## C10H8N2Se in P-1
r2SCAN+rVV10 results
bulk modulus B: 12 GPa

## Mn2Ni3Ge in R-3m
r2SCAN meta-GGA results
Mn-site V_zz: -2.01 ×10²¹ V/m²
Mn-site field-gradient asymmetry parameter: 0.00
magnitude of e²qQ/h at the Mn site: 16.1 MHz
highest ν_NQR(Mn): 4.82 MHz
Ni-site V_zz: -3.63 ×10²¹ V/m²
Ni-site field-gradient asymmetry parameter: 0.56

## TiRhPdCu in Pmmm
r2SCAN meta-GGA results
bare conduction-electron plasma energy E_p: 2.76 eV
minimum unscreened plasma energy over polarizations: 2.46 eV
lowest plasmon frequency: 8.89 eV
absorptance averaged over the solar spectrum in the opaque limit: 38 %
daylight transmittance of a 10 nm film: 7 %
width of the energy range where the principal components of Re ε differ in sign: 0.00 eV

## Na2MnCl4 in Pbam
r2SCAN+U results
electron density-of-states effective mass: 4.5 m_e
effective conduction band density of states (300 K): 2.4e+20 cm^-3
energy offset of the next same-spin conduction band: 0.31 eV
effective mass of holes: 13 m_e
effective hole mass for density of states calculations: 15 m_e
effective density of states in the valence band at 300 K: 1.5e+21 cm^-3

## BiCuSnS4 in Imma
r2SCAN meta-GGA results
Bi-site V_zz: -6.97 ×10²¹ V/m²
Bi-site field-gradient asymmetry parameter: 0.57
magnitude of e²qQ/h at the Bi site: 71.2 MHz
highest ν_NQR(Bi): 11.5 MHz
Cu-site V_zz: 1.88 ×10²¹ V/m²
Cu-site field-gradient asymmetry parameter: 0.44

## BaLaAu2 in P2_1/m
r2SCAN meta-GGA results
volume-normalised absorption cross-section of a small spherical particle in water over 400–700 nm: 31 μm²/μm³
volume-normalised absorption cross-section of a small spherical particle in water over 700–1350 nm: 6.5 μm²/μm³

## Hf3Mn2Pt in P4/mmm
r2SCAN meta-GGA results
mean imaginary dielectric constant ε₂ due to interband transitions at wavelengths of 800 to 2500 nm: 32

## Mn12P7 in P-6
r2SCAN meta-GGA results
3d-projected local density of states at the Fermi level per eV per manganese atom: 0.59
3p-projected local density of states at the Fermi level per eV per phosphorus atom: 0.11

## K2VOF5 in Cm
r2SCAN meta-GGA results
formation energy: -3.0 eV atom⁻¹

## MgNiGa2 in Cmcm
r2SCAN meta-GGA results
N(E_F): 0.33 per eV per atom

## La2CoAgGa in P4/mmm
r2SCAN meta-GGA results
magnetic moment per atom: 0.0 μB/atom

## Ca3Au5Zn6 in Pmmn
r2SCAN meta-GGA results
d_NN(Au–Zn): 2.62 Å
first-neighbor distance r(Zn–Zn): 2.65 Å
d_NN(Ca–Au): 3.07 Å